HgIn4P4Te (#160)
functional: PET-OMat-S (machine-learned potential)
K0: 51 GPa

VRu3 (#221)
functional: r²SCAN
K0: 300 GPa

ordered Hg0.75Zn0.25Se0.5Te0.5 (#25)
functional: r²SCAN
K0: 47 GPa

CaPb2Te3 (#164)
functional: HSE
K0: 41 GPa

Sr4CaHg (#123)
functional: GGA-PBEsol
K0: 17 GPa

Ba5AuZn4 (P4/mmm)
functional: HSE
K0: 22 GPa

YRuZn4 (F-43m)
functional: HSE
K0: 114 GPa

Zr4PtCu (I422)
functional: EAM (force field)
K0: 120 GPa

CaNiCl6 (R-3)
functional: PBEsol+U
K0: 43 GPa

HfTaAl (#194), on the lattice of HfZrAl
functional: r²SCAN
K0: 100 GPa

Y5N (#166)
functional: PET-OMAD-S (machine-learned potential)
K0: 49 GPa

Ir3Ni3Cd2 (#47)
functional: GGA-PBEsol
K0: 220 GPa

ordered TiFeRhGa0.5Al0.5 (#115)
functional: PET-OMat-S (machine-learned potential)
K0: 188 GPa

C28H26Ge2 (P-1)
functional: rVV10
K0: 8 GPa

Sc2Fe17 (#166)
functional: MACE-MPA-0 (machine-learned potential)
K0: 102 GPa

C6H5IN2 (#2)
functional: PET-MAD-S 1.6+D3(BJ) (machine-learned potential)
K0: 12 GPa